{"compound": "Nb2CrRuN2", "space_group": "P4mm", "system": "(110) surface, 8.5 Å film", "method": "r²SCAN", "mean NN distance [Å]": 2.062, "film thickness (nucleus to nucleus) [Å]": 6.816, "separation of the closest pair of atoms [Å]": 1.923}
{"compound": "Sc2Cu2Zn3", "space_group": "C2/m", "system": "(100) surface, 4.2 Å film", "method": "r²SCAN", "mean NN distance [Å]": 2.487, "film thickness (nucleus to nucleus) [Å]": 2.377, "separation of the closest pair of atoms [Å]": 2.471}
{"compound": "Zr3NbSe8", "space_group": "No. 166", "system": "nanosheet, 1L", "method": "r²SCAN+D3(BJ)", "mean NN distance [Å]": 2.647, "thickness t measured between outermost atomic centres [Å]": 3.216, "cell length a [Å]": 7.424}
{"compound": "ScIn2Se4", "space_group": "No. 166", "system": "nanosheet, N = 2 layers", "method": "r²SCAN+D3(BJ)", "mean NN distance [Å]": 2.639, "thickness t measured between outermost atomic centres [Å]": 24.15, "average spacing between neighboring layers [Å]": 13.61}
{"compound": "HfNb2VN4", "space_group": "P3m1", "system": "(11-20) surface, 7.4 Å film", "method": "r²SCAN", "remark": "doubtful", "mean NN distance [Å]": 2.082, "film thickness (nucleus to nucleus) [Å]": 6.152, "separation of the closest pair of atoms [Å]": 1.958}
{"compound": "(110) half-Heusler TiRhSb surface", "system": "thickness t = 10.7 Å", "method": "r²SCAN", "mean NN distance [Å]": 2.554, "film thickness (nucleus to nucleus) [Å]": 9.067, "separation of the closest pair of atoms [Å]": 2.404}
{"compound": "ScAs", "system": "(001) surface slab, ~14 Å thick, outermost Sc replaced by Y", "method": "PBEsol", "mean NN distance [Å]": 2.700, "thickness t measured between outermost atomic centres [Å]": 11.24, "substituent–host nearest-neighbor distance in the film [Å]": 2.711}
{"compound": "(010) Pb3TeO4I2 surface", "space_group": "No. 38", "system": "thickness t = 11.4 Å", "method": "HSE06", "mean NN distance [Å]": 2.333, "film thickness (nucleus to nucleus) [Å]": 11.72, "separation of the closest pair of atoms [Å]": 1.869}